First-principles data

Crystal & System & Method & Distance from the Na atom to its nearest neighbour, O (charge +1) [Å] \\
\hline
ferroelectric orthorhombic HfO$_{2}$ & interstitial Na atom (Na$_{\mathrm{i}}$) & DD-RSH-CAM & 1.98 \\